Calculated properties

formula; space group; system; theory; G0W0 ionization potential [eV]; depth of the G0W0 quasiparticle conduction band edge below the vacuum level [eV]
Pb₂O₃ (lead sesquioxide); Pmn2₁; (010) slab; band alignment in G0W0 (on r2SCAN's bands); 5.87; 3.83